{"compound": "isolated Ru adatom on Cu(111) with 25% Cr in the top layer", "method": "RPBE", "remark": "the same calculation in r2SCAN+rVV10 missed its lab check on metal adatoms; the program warned about an electronic state; functionals disagree on its spin; the added element's arrangement is assumed", "Ead, free-atom reference (negative for exothermic adsorption) [eV]": -3.899}
{"compound": "a single Zr adatom on Ru(0001), with a full layer of H in fcc hollows", "method": "RPBE", "remark": "the same calculation in r2SCAN+rVV10 missed its lab check on metal adatoms", "Ead, free-atom reference (negative for exothermic adsorption) [eV]": -5.515}
{"compound": "Ni adatom on Rh(111)", "method": "DFT-PBEsol", "remark": "the same calculation in r2SCAN+rVV10 missed its lab check on metal adatoms", "Ead, free-atom reference (negative for exothermic adsorption) [eV]": -4.295}